GGA-PBEsol run on Co3Pd [Imm2], (100) surface, 3.9 Å film finished: surface energy γ = 2.50 J m-2
EAM (force field) run on FePdNi2 [I4/mmm], (100) surface, 3.6 Å film finished: surface energy γ = 1.74 J m-2
SevenNet-0 (machine-learned potential) run on CoCuAl₂(110) slab [P4/mmm], 8.0 Å film finished: surface energy γ = 1.34 J m-2
MEAM (force field) run on CoPd(112̄0) slab [P6̄m2], 9.3 Å film finished: surface energy γ = 2.05 J m-2
GGA-PBEsol run on PtNiSi2 [Pmc21], (010) surface, 11.6 Å film finished: surface energy γ = 2.32 J m-2
GGA-PBE run on epsilon-TaN(101̄0) slab [P6̄2m], 12.1 Å film finished: surface energy γ = 2.65 J m-2
WC run on L12 CuNi₃(111) slab, 10.1 Å film (remark: doubtful: it includes the strain energy of another functional's geometry) finished: surface energy γ = 2.12 J m-2
revPBE run on Sc2O3 [P-3m1], (0001) surface, 16.6 Å film (remark: doubtful: it includes the strain energy of another functional's geometry) finished: surface energy γ = 0.11 J m-2
GGA-PBE run on In₂GaP₂Sb(112̄0) slab [P3m1], 4.3 Å film finished: surface energy γ = 0.29 J m-2
optB88-vdW run on TiSi2-type TiGe₂(100) slab, 3.8 Å film (remark: doubtful: it includes the strain energy of another functional's geometry) finished: surface energy γ = 1.46 J m-2
MEAM (force field) run on Fe2CoMn [P4/mmm], (110) surface, 5.9 Å film finished: surface energy γ = 2.06 J m-2
GGA-PBEsol run on α-Fe(111) slab, 5.7 Å film (remark: doubtful: it includes the strain energy of another functional's geometry) finished: surface energy γ = 3.42 J m-2; vs measured: Fe (bcc, Im-3m): mean surface energy 2.1 J/m²
GGA-PBEsol run on HfZrC2 [R-3m], (10-10) surface, 4.7 Å film finished: surface energy γ = 4.24 J m-2
rigid-ion Morse (force field) run on rocksalt CaO(110) slab, 6.8 Å film finished: surface energy γ = 1.47 J m-2; vs measured: CaO (Fm-3m): mean surface energy 1.31 J/m² (heat of solution)
vdW-DF-cx run on B1 RbCl(001) slab, 6.5 Å film (remark: doubtful: it includes the strain energy of another functional's geometry) finished: surface energy γ = 0.21 J m-2
RPBE run on scotlandite (PbSO₃), (010) slab, 8.0 Å film (remark: doubtful: it includes the strain energy of another functional's geometry) finished: surface energy γ = 0.37 J m-2
r²SCAN run on Ta2WSi6 [C222], (001) surface, 6.5 Å film (remark: doubtful: it includes the strain energy of another functional's geometry) finished: surface energy γ = 2.37 J m-2
PET-MAD-S 1.6 (machine-learned potential) run on ordered Si₁.₅Ge₀.₅C(100) slab [I4̄m2], 4.9 Å film finished: surface energy γ = 1.68 J m-2
optB86b-vdW run on IrO₂(100) slab [P4₂/mnm], 4.5 Å film (remark: doubtful: it includes the strain energy of another functional's geometry) finished: surface energy γ = 2.22 J m-2
LAK run on Hf₃Sb₂S₃(101̄0) slab [P6̄2m], 18.8 Å film (remark: doubtful: it includes the strain energy of another functional's geometry) finished: surface energy γ = 0.95 J m-2
SevenNet-0 (machine-learned potential) run on 4H hexagonal Ag(0001) slab, 11.9 Å film finished: surface energy γ = 0.72 J m-2; vs measured: Ag (Fm-3m): mean surface energy 1.13 J/m² (solid-vapor)
r²SCAN run on Si2SnGe [P4/mmm], (110) surface, 10.9 Å film (remark: doubtful: it includes the strain energy of another functional's geometry) finished: surface energy γ = 0.44 J m-2
GGA-PBEsol run on Cu2ZrP2 [P-3m1], (0001) surface, 18.3 Å film finished: surface energy γ = 0.80 J m-2
GGA-PBEsol run on AuCuSb₂(101̄0) slab [P3̄m1], 3.8 Å film (remark: doubtful: it includes the strain energy of another functional's geometry) finished: surface energy γ = 0.43 J m-2
PET-OMat-S (machine-learned potential) run on CsCl-type LiAg(110) slab [Pm3̄m], 13.5 Å film finished: surface energy γ = 0.59 J m-2
PET-OMAD-S (machine-learned potential) run on Ti2CN [R-3m], (11-20) surface, 9.1 Å film finished: surface energy γ = 3.52 J m-2
revPBE run on Cu₃Sn(100) slab [Pmmn], 6.5 Å film (remark: doubtful: it includes the strain energy of another functional's geometry) finished: surface energy γ = 0.71 J m-2
PET-OMat-S (machine-learned potential) run on Ir₃Rh(010) slab [C2/m], 4.1 Å film finished: surface energy γ = 2.70 J m-2
r²SCAN run on S-phase MgCuAl₂(001) slab, 3.5 Å film (remark: doubtful: it includes the strain energy of another functional's geometry) finished: surface energy γ = 1.60 J m-2
GGA-PBE run on tetragonal MoSi₂(001) slab, 15.7 Å film finished: surface energy γ = 2.31 J m-2
r²SCAN run on ordered Sc₀.₇₅Al₀.₂₅N(100) slab [I4/mmm], 8.8 Å film (remark: doubtful: it includes the strain energy of another functional's geometry) finished: surface energy γ = 1.20 J m-2
MACE-MPA-0 (machine-learned potential) run on GaAl [Cm], (010) surface, 4.5 Å film finished: surface energy γ = 0.71 J m-2